DFT results

compound, system, functional, remark, "core-level Al 2p3/2 binding energy (from the Fermi level, calibrated to one measured line) [eV]"
clean (110)-oriented NiAl surface, "surface Al atom (bonded to 6 Ni and 4 Al, and to C of the adsorbate; level with the adsorbate-free surface's top heavy atom; one of 2 alike) beside intact adsorbed CF, 1.08 nm⁻² coverage", RPBE ΔSCF on r2SCAN+rVV10 geometries, "its lab check passed, but had no case like this; its calibration, in a metal, may not carry over; at best metastable, as a reacted form is lower", 72.58